Within HSE, rhombohedral AlZnSbTe (R3m) (uniaxial strain ∥ [1-100]: +2%) is found to have a calculated VBM–CBM gap of 1.90 eV.